{"formula": "GeSi3", "sg": "P3m1", "case": "(0001) plane strained biaxially by -2.4%", "xc": "DFT (PBEsol)", "strain energy [meV/atom]": 16.62, "average in-plane normal stress (+ tensile, − compressive) [GPa]": -5.592}
{"formula": "Si3H", "sg": "P-3m1", "case": "(0001) plane strained biaxially by -1%", "xc": "DFT-LDA", "strain energy [meV/atom]": 2.191, "average in-plane normal stress (+ tensile, − compressive) [GPa]": -2.063}
{"formula": "CdInAlO4", "sg": "Imma", "case": "(001)-plane biaxial strain: +2.4%, cell clamped out of plane", "xc": "DFT (PBE)", "remark": "doubtful", "strain energy [meV/atom]": 12.12}
{"formula": "PtSSe", "case": "sheet, ε_biax = +1.2% in plane", "xc": "CHGNet 0.3.0 (machine-learned potential)", "strain energy [meV/atom]": 1.494, "average in-plane stress (tensile positive) [N/m]": 0.464}
{"formula": "InGaAlP3", "sg": "P3m1", "case": "-2.25% axial strain in the [1-100] direction", "xc": "RPBE", "strain energy [meV/atom]": 3.907, "σ_uniaxial (tensile > 0) [GPa]": -2.381}
{"formula": "thortveitite-type cadmium pyroarsenate", "sg": "C2/m", "case": "(001) plane strained biaxially by +0.75%", "xc": "PET-MAD-S 1.6 (machine-learned potential)", "strain energy [meV/atom]": 0.547, "average in-plane normal stress (+ tensile, − compressive) [GPa]": 0.842}
{"formula": "Sc5AlN6", "sg": "C2/m", "case": "-0.8% biaxial strain in the (001) plane", "xc": "PET-OMAD-S (machine-learned potential)", "strain energy [meV/atom]": 2.019, "average in-plane normal stress (+ tensile, − compressive) [GPa]": -3.811}
{"formula": "SnSSe", "sg": "P21/m", "case": "(100) plane strained biaxially by +1.6%", "xc": "rVV10", "strain energy [meV/atom]": 4.191, "average in-plane normal stress (+ tensile, − compressive) [GPa]": 1.619}
{"formula": "Al2PAs", "sg": "R3m", "case": "+2.4% biaxial strain in the (0001) plane, other dimensions held", "xc": "DFT (PBEsol)", "strain energy [meV/atom]": 14.21, "average in-plane normal stress (+ tensile, − compressive) [GPa]": 4.223}
{"formula": "GeP", "case": "sheet, +1% biaxial strain in its plane", "xc": "PET-OMAD-S (machine-learned potential)", "strain energy [meV/atom]": 1.636, "average in-plane stress (tensile positive) [N/m]": 0.879}
{"formula": "AlGa5P6", "sg": "Cm", "case": "(100) plane strained biaxially by -1%", "xc": "GFN1-xTB (tight binding)", "strain energy [meV/atom]": 2.160, "average in-plane normal stress (+ tensile, − compressive) [GPa]": -1.575}
{"formula": "Al2InGaO6", "sg": "R3", "case": "-1.6% axial strain in the [11-20] direction", "xc": "PET-OMAD-S+D3(BJ) (machine-learned potential)", "strain energy [meV/atom]": 2.408, "σ_uniaxial (tensile > 0) [GPa]": -4.967}